Simulation summary

1. In4Br3Cl, sheet: WC (remark: doubtful: it includes the strain energy of another functional's geometry) energy of mixing from InCl and InBr as such sheets 5.156 meV/atom